First-principles data

crystal  case  functional  result
HfCl4 + SiHCl3 → Hf(SiCl3)Cl3 + HCl (silylation, gas phase)  -  ωB97X-D3(BJ)  d(Hf-Cl) for the reacting bond of reactant 1 2.31 angstrom; MBO of the reacting Hf–Cl bond in reactant 1 1.17; net charge on the Hf atom in reactant 1 by Hirshfeld partitioning 0.66 e; R_H–Si (reacting bond in reactant 2) 1.47 angstrom; Mayer bond order in reactant 2 of the H–Si bond involved in the reaction 0.94
reactant complex of the gas-phase reaction HfCpCl3 + Si(OH)(OSiH3)3 → Hf(OSi(OSiH3)3)CpCl2 + HCl  singlet; second reactant: a molecular model of a lone silanol; surface modeled: silica  ωB97X-D3(BJ)  length of the Hf–Cl bond that is cleaved in the reaction 2.44 angstrom; Hf-Cl Mayer bond order (bond broken by the reaction) 0.90; length of the H–O bond that is cleaved in the reaction 0.97 angstrom; H-O Mayer bond order (bond broken by the reaction) 0.86; Hf–O distance (bond formed in the reaction) 2.30 angstrom; MBO of the Hf–O bond that forms in the reaction 0.37
gaseous HfCl2(OiPr)  name: dichloro(isopropoxo)hafnium  ωB97X-D3(BJ)  center-to-ligand Hf-Cl separation 2.353 angstrom; interatomic distance d(Hf-O) 1.885 angstrom; Cl–Hf–Cl angle 124 deg; Cl–Hf–O valence angle 118 deg
the gas-phase ligand exchange HfCl4 + Al(C2H5)3 → Hf(C2H5)Cl3 + Al(C2H5)2Cl  -  ωB97X-D3(BJ)  d(Hf-Cl) for the reacting bond of reactant 1 2.31 angstrom; MBO of the reacting Hf–Cl bond in reactant 1 1.17; net charge on the Hf atom in reactant 1 by Hirshfeld partitioning 0.66 e; R_Al–C (reacting bond in reactant 2) 1.96 angstrom; Mayer bond order in reactant 2 of the Al–C bond involved in the reaction 1.03; Hirshfeld charge at the Al center of the second reactant 0.57 e